Calculated properties

A Ga atom (bonded to 4 O at 1.85 to 1.90 Å) (the lower in coupling of 2 such) in amorphous Ga2O3 (a-Ga2O3) (defect-free quenched configuration #2) was studied in r²SCAN with semicore states (remark: such values missed their lab check; a learned potential made the glass), where its C_Q(⁷¹Ga) equals 17.4 MHz.

Within r²SCAN with semicore states, a Ga atom (bonded to 4 O at 1.82 to 1.92 Å) in amorphous InGaZnO4 (defect-free, quenched sample 5) (remark: such values missed their lab check; a learned potential made the glass) is found to have a C_Q(⁷¹Ga) of -21.3 MHz.

Within HSE06 on r²SCAN geometries, a Ga atom (with a share of the trapped electrons; neighbours O at 1.88, 1.90 and 2.03 Å; nearest metal Zn at 2.47 Å; 1.57 Å from the defect) at an O vacancy holding one H (charge -1; as H on metal; the missing O was bonded to 1 Ga and 3 Zn; nearest metals Ga at 1.6 Å, Zn at 1.6 Å, Ga at 2.0 Å, Ga at 3.2 Å and Ga at 3.3 Å) in amorphous oxide with a metal composition of In:Ga:Zn = 1:3:2 (remark: such values missed their lab check; a learned potential made the glass; it may ionize in a larger cell; metals trap two of the electrons, and in HSE06 such forms are almost never as stable as charge +1; the sign means little, as η is near 1) is found to have a C_Q(⁷¹Ga) of -22.9 MHz and an asymmetry ηQ of the quadrupole coupling tensor of 0.87.

A Ga atom (bonded to 4 O; 2.84 Å from the defect) at interstitial H (charge -1; as H on metal; nearest metals In at 1.9 Å, In at 1.9 Å, Ga at 2.8 Å, Ga at 2.9 Å and In at 3.2 Å) in amorphous oxide with a metal composition of In:Ga:Zn = 4:2:3 was studied in LAK on r²SCAN geometries (remark: such values missed their lab check; a learned potential made the glass; usually not the lowest form at this charge), where its C_Q(⁷¹Ga) equals -17.7 MHz.

Within HSE06 on r²SCAN geometries, a Ga atom (bonded to 5 O at 1.86 to 2.03 Å) in amorphous oxide with a metal composition of In:Ga:Zn = 1:3:6 (defect-free quenched configuration #2) (remark: such values missed their lab check; a learned potential made the glass) is found to have a C_Q(⁷¹Ga) of -13.6 MHz.

A Ga atom (bonded to 4 O; 2.93 Å from the defect) at an O vacancy (charge 0; the missing O was bonded to 1 In, 1 Ga and 1 Zn; nearest metals In at 1.1 Å, Zn at 1.8 Å, Ga at 2.9 Å, Zn at 3.1 Å and Zn at 3.3 Å) in amorphous oxide with a metal composition of In:Ga:Zn = 1:1:4 was studied in LAK on r²SCAN geometries (remark: such values missed their lab check; a learned potential made the glass), where its C_Q(⁷¹Ga) equals 23.6 MHz.